DFT results

Formula & Symmetry & System & Theory & Remark & Result \\
\hline
Mg6YAg4 & P-6m2 & Li substituting for Mg (13-fold site), 1 in 18 & DFT-PBEsol & - & average DOS within approximately ±0.4 eV of the Fermi level 0.430 states/eV per atom \\
Ta$_3$Nb$_2$TiC$_6$ (tantalum niobium titanium carbide) & P1 & neutral vacancy on the Ta sublattice (site 3 of 3), 24-atom simulation cell & BEEF-vdW & - & average DOS within approximately ±0.4 eV of the Fermi level 0.284 states/eV per atom \\
Nb6RhAu & Pm-3 & neutral Rh-on-Au antisite, 32-atom cell & r²SCAN+D3(BJ) & - & average DOS within approximately ±0.4 eV of the Fermi level 0.953 states/eV per atom \\
ordered Hf$_{0.5}$Ti$_{0.5}$Al & P4/mmm & neutral Al antisite on the Ti site, 32-atom simulation cell & HISS & - & average DOS within approximately ±0.4 eV of the Fermi level 0.411 states/eV per atom \\
Mg-Ag-Al compound MgAg$_{14}$Al & Amm2 & neutral H interstitial, 32-atom simulation cell & DFT-r2SCAN & - & average DOS within approximately ±0.4 eV of the Fermi level 0.278 states/eV per atom \\
Rh-Cu-Al compound Rh$_3$CuAl$_4$ & Pmmm & neutral vacancy on the Al sublattice (next to 8 Rh), 32-atom simulation cell & DFT-r2SCAN & - & average DOS within approximately ±0.4 eV of the Fermi level 0.366 states/eV per atom \\
Ti$_3$TaAl$_2$N$_2$ (titanium tantalum aluminum nitride) & P3m1 & C substituting for N (next to 3 Ta and 3 Ti), 1 of 8 replaced & DFT-PBEsol & - & average DOS within approximately ±0.4 eV of the Fermi level 0.411 states/eV per atom \\
Ti-Nb-Zn compound TiNbZn$_6$ & P4/mmm & - & DFT-PBEsol & - & average DOS within approximately ±0.4 eV of the Fermi level 0.546 states/eV per atom \\
HfTiTe4 & P2/m & Y substituting for Hf, 1 in 4 & rVV10 & - & average DOS within approximately ±0.4 eV of the Fermi level 0.395 states/eV per atom \\
CdRhF$_6$ (cadmium rhodium fluoride) & R$\bar{3}$ & neutral vacancy on the Cd sublattice, 32-atom simulation cell & DFT-PBEsol & - & average DOS within approximately ±0.4 eV of the Fermi level 0.492 states/eV per atom; spin polarisation of the electronic states near the Fermi level -79.48 %; net spin magnetization integrated over the cell 6 μB; largest on-site spin moment 0.852 μB \\
Ca-Hf-Ir compound CaHfIr & P4/nmm & Ti substituting for Hf, 1 of 8 replaced & DFT-r2SCAN & - & average DOS within approximately ±0.4 eV of the Fermi level 0.870 states/eV per atom \\
Ta-Rh-Cu compound TaRhCu$_4$ & F$\bar{4}$3m & neutral vacancy on the Rh sublattice, 24-atom simulation cell & DFT-r2SCAN & - & average DOS within approximately ±0.4 eV of the Fermi level 0.450 states/eV per atom \\
2H-NbSe$_2$ & - & Pd substituting for Nb, 1 of 8 replaced & DFT (LDA) & doubtful: the cells may differ in a second way, such as a distortion that only some of them made, so their differences needn't come from the stated change & average DOS within approximately ±0.4 eV of the Fermi level 0.509 states/eV per atom \\
NbNiSi (niobium nickel silicide) & Pnma & - & DFT-r2SCAN & - & average DOS within approximately ±0.4 eV of the Fermi level 0.584 states/eV per atom \\
ordered SrMg$_{0.25}$Zn$_{0.75}$ & Pmm2 & Zr substituting for Sr (next to 7 Zn), 1 of 16 replaced & optB88-vdW & - & average DOS within approximately ±0.4 eV of the Fermi level 0.898 states/eV per atom \\
V-Fe-Al compound VFe$_4$Al$_3$ & P4/mmm & neutral vacancy on the Fe sublattice (8-fold site), 32-atom simulation cell & DFT-PBEsol & - & average DOS within approximately ±0.4 eV of the Fermi level 0.810 states/eV per atom; spin polarisation of the electronic states near the Fermi level -35.58 %; largest on-site spin moment 0.841 μB \\
Mg-Sc compound Mg$_5$Sc$_4$ & I4/mmm & - & r²SCAN+SOC & - & average DOS within approximately ±0.4 eV of the Fermi level 0.914 states/eV per atom \\
SnSb$_{11}$ (tin antimonide) & P3m1 & - & mBEEF & - & average DOS within approximately ±0.4 eV of the Fermi level 0.260 states/eV per atom \\
Sr-Au-Bi compound Sr$_2$Au$_3$Bi & Fmmm & neutral Au self-interstitial, 36-atom simulation cell & DFT-PBEsol & - & average DOS within approximately ±0.4 eV of the Fermi level 0.331 states/eV per atom \\
Ba-Sr-Cu compound BaSr$_2$Cu & R3m & La substituting for Sr (site 2 of 2), 1 of 14 replaced & r²SCAN+SOC & - & average DOS within approximately ±0.4 eV of the Fermi level 1.044 states/eV per atom \\
tetragonal YSi$_2$ & - & - & DFT-PBEsol & - & average DOS within approximately ±0.4 eV of the Fermi level 0.431 states/eV per atom \\
Ni-Au-Cu-Sn compound Ni$_2$AuCuSn$_4$ & P$\bar{3}$m1 & - & DFT-PBEsol & - & average DOS within approximately ±0.4 eV of the Fermi level 0.442 states/eV per atom \\
ordered In$_{0.5}$Ga$_{1.5}$NSb & C2 & - & DFT-HSE06 & - & average DOS within approximately ±0.4 eV of the Fermi level 0.061 states/eV per atom \\
Ti-Nb-Al compound TiNb$_2$Al$_2$ & P4/mbm & neutral H interstitial, 30-atom simulation cell & DFT-HSE06 & - & average DOS within approximately ±0.4 eV of the Fermi level 0.466 states/eV per atom \\